HgInNO [Pmc21]
functional: GGA-PBEsol
lowest optical phonon frequency at Γ (imaginary shown as negative): 37.59 cm^-1

GaAl3As2Bi2 [P3m1]
functional: HSE06 hybrid DFT
lowest optical phonon frequency at Γ (imaginary shown as negative): 32.76 cm^-1

Li1 S1 Sc1 Te1 [P3m1, no. 156]
functional: GGA-PBEsol
lowest optical phonon frequency at Γ (imaginary shown as negative): 111.4 cm^-1

Ag1 Cu1 S1 [Cmcm, no. 63]
functional: GGA-PBEsol
lowest optical phonon frequency at Γ (imaginary shown as negative): 34.15 cm^-1

Li2AlIrO4 [P2/m], +2% biaxial strain in the (100) plane
functional: GGA-PBEsol
lowest optical phonon frequency at Γ (imaginary shown as negative): 116.8 cm^-1
average electronic part of the relative permittivity: 4.613
orientationally averaged refractive index in the long-wavelength limit: 2.148

Ti4 Zr1 [I4/m, no. 87]
functional: HSE06 hybrid DFT
lowest optical phonon frequency at Γ (imaginary shown as negative): 112.7 cm^-1

Cd1 Cu2 Se3 Sn1 Te1 [Cm, no. 8], biaxial ε∥ = -1.5%, (010) plane
functional: BEEF-vdW
lowest optical phonon frequency at Γ (imaginary shown as negative): 39.87 cm^-1

Be1 Cd1 Hg2 Te4 [I-4, no. 82]
functional: r2SCAN meta-GGA
lowest optical phonon frequency at Γ (imaginary shown as negative): 25.97 cm^-1

Rh6 Ta1 V1 [P4/mmm, no. 123]
functional: PET-MAD-S 1.6 (machine-learned potential)
lowest optical phonon frequency at Γ (imaginary shown as negative): 117.6 cm^-1

Be1 P4 Si1 Sn1 Zn1 [I-4, no. 82]
functional: GGA-PBEsol
lowest optical phonon frequency at Γ (imaginary shown as negative): 111.8 cm^-1

TaW3Mo4 [Pmmm], +1.5% biaxial strain in the (100) plane, other dimensions held
functional: GGA-PBEsol
lowest optical phonon frequency at Γ (imaginary shown as negative): 95.54 cm^-1

Mg2 O3 Sr1 [P-3m1, no. 164]
functional: GGA-PBEsol
lowest optical phonon frequency at Γ (imaginary shown as negative): 133.0 cm^-1
average electronic part of the relative permittivity: 3.708
linear CTE α_avg (300 K): 13.57 ppm/°C
linear thermal expansion coefficient perpendicular to the c axis at room temperature: 14.13 ppm/°C
αc at room temperature: 12.44 ppm/°C
Grüneisen parameter at room temperature: 1.747

Bi2 O7 Si2 [C2/m, no. 12], P = 3 GPa
functional: GGA-PBEsol
lowest optical phonon frequency at Γ (imaginary shown as negative): 58.08 cm^-1
average electronic part of the relative permittivity: 4.321
orientationally averaged refractive index in the long-wavelength limit: 2.079

Bi1 Cd1 Ga1 Se1 [R3m, no. 160]
functional: HSE06 hybrid DFT
lowest optical phonon frequency at Γ (imaginary shown as negative): 36.05 cm^-1

As3 Ga2 In1 [Pmm2, no. 25]
functional: r2SCAN meta-GGA
lowest optical phonon frequency at Γ (imaginary shown as negative): 48.64 cm^-1
directionally averaged lattice thermal conductivity κL at room temperature: 18.46 W/m·K
average lattice thermal conductivity of the isotopically pure crystal at room temperature: 18.60 W/m·K

In1 S3 Sc1 [P21/m, no. 11], +1.5% strain applied along the [010] axis
functional: rVV10
lowest optical phonon frequency at Γ (imaginary shown as negative): 28.00 cm^-1